First-principles data

| formula | method | lowest optical phonon at the zone centre (negative if imaginary) [cm⁻¹] |
|---|---|---|
| fct CoPt | PBEsol | 162.7 |